First-principles data

HfZrO4 (hafnium zirconate) (Pc, monoclinic), Y substitutional on Zr adjacent to a F substitutional on O, polar orthorhombic phase, Hf and Zr in alternate (001) planes, charge +1, spin 1/2, on the O site with 1 Hf and 2 Zr at a mean 2.11 Å, about C1 symmetry, nucleus: Zr with 7 O at 1.99 to 2.27 Å, 3.11 Å from the atom with the most spin; HSE06 (remark: a lower, rearranged state exists; the isotropic part is numerically unsure by about 3 MHz; the isotropic part lacks core polarization); principal ⁹¹Zr hyperfine value (smallest in size) 2.14 MHz; principal ⁹¹Zr hyperfine value (middle in size) 2.88 MHz; principal ⁹¹Zr hyperfine value (largest in size) 3.08 MHz
m-zirconium oxide, Mg substitutional on Zr adjacent to a Hf substitutional on Zr, charge -1, spin 1/2, about C1 symmetry, nucleus: Zr with 7 O at 2.05 to 2.26 Å, 4.73 Å from the atom with the most spin; HSE06 (remark: this charge is never the stable one; the isotropic part is numerically unsure by about 3 MHz; the isotropic part lacks core polarization); principal ⁹¹Zr hyperfine value (smallest in size) -0.39 MHz; principal ⁹¹Zr hyperfine value (middle in size) -0.43 MHz; principal ⁹¹Zr hyperfine value (largest in size) -2.74 MHz